tau-boride Sn2Ni21B6 / DFT (r2SCAN) / heat of formation: -0.26 eV per atom
ZrY2N3 (001) (I4/mmm, #139), slab: large / DFT (r2SCAN) / ΔE_H* (r2SCAN): -0.43 eV
FeMnZrHfSi2 (Pmc21, #26) / DFT (r2SCAN) (remark: the magnetic order is undecided) / net magnetic moment μ: 0.78 μB per atom
CaGa2Se4 (C2/m), (100) surface / r2SCAN+rVV10 / E_vac − E_VBM: 6.36 eV